## CsRbO2 (space group C2/c)
GW (G0W0@r²SCAN) results
calculated band gap: 3.68 eV

## Ni2AgAl3 (space group P3m1)
WC results
density of states within about 0.2 eV of the Fermi level: 0.437 states/eV per atom

## TaSe2 (space group P21/c)
GGA-PBEsol results
density of states within about 0.4 eV of the Fermi level: 0.551 states/eV per atom

## LaLiIn5 (space group P4/mmm)
r²SCAN+SOC results
energy of formation: -0.42 eV per atom